Formula; System; Method; Bader charge of the Li atom (defect charge +2) [e]; Bader charge of the Li atom (defect charge 0) [e]; Bader charge of the Li atom (defect charge -2) [e]
monoclinic arsenic triselenide; Li_As center, 4e site, 3-fold Se coordination, ⟨d⟩ = 2.42 Å; r2SCAN+rVV10; 0.90; 0.90; 0.88